Computed values

Ta (110) surface in Im-3m, #229, 4.6 Å film by WC (remark: doubtful: it includes the strain energy of another functional's geometry) → surface energy σ 2.58 J/m2 [measured: Ta (Im-3m): mean surface energy = 2.5 J/m² (solid-vapor, at the melting point)]